Simulation summary

At the PET-OMat-S (machine-learned potential) level, hexagonal Ir3Ni3GeSi2 in P-6, hexagonal (-2.25% biaxial strain in (0001), no Poisson relaxation) shows an energy relative to the unstrained cell of 19.98 meV/atom and a mean in-plane stress, positive in tension of -11.89 GPa. At the HSE06@PBE level, LaAlO3 in P63/mmc shows a calculated band gap of 4.90 eV. When LaAlO3 (perovskite) is measured, the band gap is 5.6 eV (d-state bandgap). At the HSE06@PBE level, a sheet of Ga3TeS2 (+1.5% uniaxial strain in its plane, at right angles to a shortest lattice vector) shows a calculated smallest direct gap of 2.264 eV. At the LAK level, PdNiSi2 in Pmn21 (+2% biaxial strain in the (010) plane) (remark: doubtful: it includes the strain energy of another functional's geometry) shows an energy relative to the unstrained cell of -8.563 meV/atom.